{"formula": "monoclinic HfO2", "sg": "P21/c", "case": "F on O's site next to N on O's site, charge -1, spin 1/2, on the O site with 4 Hf at a mean 2.20 Å and the O site with 3 Hf at a mean 2.08 Å, about C1 symmetry, nucleus: Hf with 7 O at 2.07 to 2.24 Å, 3.19 Å from the atom with the most spin", "xc": "HSE06", "remark": "hardly checked against measurements for such a metal; the orbital term is left out, and may be large; the isotropic part lacks core polarization", "principal ¹⁷⁷Hf hyperfine value (smallest in size) [MHz]": -6.41, "principal ¹⁷⁷Hf hyperfine value (middle in size) [MHz]": -24.2, "principal ¹⁷⁷Hf hyperfine value (largest in size) [MHz]": -26.4}